amorphous GeO2, reaction Ge-O + H2 → Ge-H + H-O of one molecule with one Ge-O bond, at one 1.75 Å bond picked as typical, with the attacked Ge bonded to 4 O, and the leaving O to 2 Ge at an angle of 132° to the bond
functional: r²SCAN on r²SCAN+rVV10 geometries
remark: not checked against measurements; a learned potential made the glass
energy of the molecular precursor state relative to the gas-phase molecule plus the empty glass: 0.00 eV